First-principles data

r2SCAN+rVV10 run on rock-salt AlN doped with 16.7 at.% Gd (cation basis), 0 GPa, Al40Gd8N48 quasirandom supercell, single configuration (remark: the same calculation in HSE06 missed its lab check; 4f levels left out) finished: computed energy band gap (counting any defect levels) = 2.4 eV
rev-vdW-DF2 run on NiCp2 adsorbed on Ru(0001), with a full layer of H in fcc hollows, adsorbed as the whole molecule, 0.99 per square nanometre (remark: not checked against measurements) finished: binding energy to the surface (negative if bound) = -0.71 eV
PBEsol on HSE06 geometries run on HfO2 [Pca21], C on O's site, charge +3, spin 1/2, on the O site with 4 Hf at a mean 2.18 Å, about C1 symmetry, nucleus: O with 1 C at 1.39 Å and 3 Hf at 2.18 to 2.32 Å, 1.39 Å from the atom with the most spin (remark: the electron may be partly the host's own) finished: a_iso(¹⁷O) = -6.25 MHz, electron–nuclear dipolar coupling constant T for ¹⁷O (A∥ = A_iso + 2T) = -14.1 MHz, ¹⁷O NQCC = -6.22 MHz, Voronoi spin population of the atom = 0.090 electrons
HSE06 run on 2H-WSe2, Ni interstitial (remark: a lower state may be missing; less sure for a partly filled d or f shell; this method missed its lab check) finished: (+/0) defect level above the top of the valence band = 0.53 eV, (+/0) defect level below the bottom of the conduction band = 0.99 eV
r2SCAN+rVV10 run on single calcium adatom on suspended monolayer GaSe without defects (remark: this method missed its lab check) finished: depth of the deepest binding site below the free-atom energy (positive if bound) = 1.80 eV, transition-state energy for penetration relative to the free atom = -0.35 eV, energy at the most stable site relative to bulk Ca = 0.44 eV, energy of the penetration transition state referenced to bulk Ca = 1.89 eV
RPBE//rev-vdW-DF2 run on dissociation of adsorbed HI into adsorbed H and I on Mo(110) with 10.7 preadsorbed O atoms per nm², A = 1.12 nm² (remark: the layer has a lower arrangement that the search missed; the saddle is mainly another motion than the bond's breaking) finished: activation energy from the adsorbed reactant = 0.44 eV
LAK on r2SCAN geometries run on amorphous indium gallium zinc oxide with an atomic ratio of In:Ga:Zn = 2:3:1, O atom (bonded to 2 Ga and 1 Zn at 1.85 to 1.97 Å), defect-free, melt-quenched sample 1 (remark: such values missed their lab check; a learned potential made the glass) finished: ¹⁷O quadrupolar coupling constant C_Q = 5.14 MHz
r2SCAN-D4//ωB97X-D3(BJ) run on gas-phase ion-pair formation e⁻ + CuCp(SMe2) → CuCp⁻ + Me2S⁺ + e⁻ (remark: not checked against measurements; a structure keeps a stray imaginary mode) finished: Eth (thermochemical, 0 K) = 9.29 eV
ωB97X-D3(BJ) run on gaseous GaMe2(CH2SiMe3), name: dimethyl(trimethylsilylmethyl)gallium finished: Hirshfeld charge q(Ga) = 0.50 e, Hirshfeld group charge of each methyl ligand = -0.17 e, Hirshfeld charge on the trimethylsilylmethyl ligand = -0.15 e
ωB97M-V/SMD//B3LYP-D4 with no outer waters run on aqueous [NbO(OH)2(H2O)3]⁺, distorted octahedral, singlet finished: Nb partial atomic charge (IAO) = 1.85 e, IAO charge on the oxo ligand = -0.64 e, mean IAO charge of the hydroxo ligands = -0.37 e, ⟨q_IAO⟩ of the H₂O ligands = 0.18 e, most positive H atomic charge (IAO) = 0.450 e
optB88-vdW//rev-vdW-DF2 run on cyclo[C(CH2CH3)(SiCl)CHCHCHCH]* to cyclo[C(CH2CH3)(Si)CHCHCHCH]* + Cl* over Ni-terminated δ-Ni2Si(100) (axes b < a < c) (remark: the same calculation in rev-vdW-DF2 missed its lab check) finished: activation energy from the adsorbed reactant = 0.44 eV
r2SCAN run on amorphous indium gallium zinc oxide with an atomic ratio of In:Ga:Zn = 3:1:2, O atom (bonded to 3 In and 1 Zn; 3.24 Å from the defect) at interstitial H (charge -1; as H on metal; nearest metals In at 1.7 Å, Ga at 1.9 Å, Zn at 2.9 Å, Ga at 3.0 Å and Ga at 3.2 Å) (remark: such values missed their lab check; a learned potential made the glass; usually not the lowest form at this charge) finished: ¹⁷O quadrupolar coupling constant C_Q = -1.69 MHz, asymmetry parameter η of the electric field gradient tensor = 0.68
rev-vdW-DF2 run on pseudomorphic Nb on Rh(100) (remark: the same calculation in r2SCAN+rVV10 missed its lab check on wetting; the program warned about an electronic state) finished: adsorption energy per atom of the first monolayer, free-atom reference (positive = exothermic) = 7.56 eV
HSE06 ΔSCF on r2SCAN geometries run on amorphous In-Ga-Zn oxide (In:Ga:Zn = 3:1:1), In atom (neighbours O at 2.08, 2.12, 2.17, 2.17 and 2.18 Å; nearest metal In at 3.24 Å; 2.22 Å from the defect) at an O vacancy (charge +2; the missing O was bonded to 2 In and 1 Ga; nearest metals Ga at 1.9 Å, In at 2.2 Å, In at 2.2 Å, In at 3.4 Å and In at 3.8 Å) (remark: not checked against measurements; a learned potential made the glass; includes a lasting rearrangement of the glass; without the cell's charged background, about 0.2 eV higher per unit of positive charge) finished: In 3d core-level binding energy shift relative to the In average in the defect-free film = 0.20 eV
DD-RSH-CAM run on tetragonal TiPbO3 [No. 99], substitutional Cr impurity at the Pb site (remark: less sure for a partly filled d or f shell; this method missed its lab check) finished: (3+/+) defect level above the top of the valence band = 0.41 eV, (3+/+) defect level below the bottom of the conduction band = 3.47 eV, (+/0) defect level above the top of the valence band = 1.35 eV, (+/0) defect level below the bottom of the conduction band = 2.53 eV
PBE0-D3(BJ) run on gas-phase reaction Zr(OiPr)4 → Zr(OH)(OiPr)3 + propene finished: magnitude of the imaginary frequency at the transition state = 1799 cm⁻¹, RTS(C-H) for bond breaking = 1.309 Å, RTS(O-C) for bond breaking = 2.024 Å, interatomic distance between oxygen and hydrogen in the transition state, for the bond that forms = 1.349 Å